Calculations on InS3Si (space group C2/m, #12) with HSE06+D3 (remark: doubtful: it relaxed to a cell whose proportions differ from the given one's by over 8%) yield a calculated band gap of 2.2 eV.
Calculations on Al2Au5Zn2(010) (space group C2/m, #12) (d_slab = 8.7 Å) with GAM yield a work function of 4.6 eV.